First-principles data

compound, space group, theory, magnetization M [μB per atom]
CaGeN2, P3m1, hybrid DFT (HSE06), 0.00
Li2Ni2Ga3, R-3m, DFT (r2SCAN), 0.00
Nb2ReRuAu2, Pmma, DFT (r2SCAN), 0.00
CaRh4As2, P42/mnm, DFT (r2SCAN), 0.00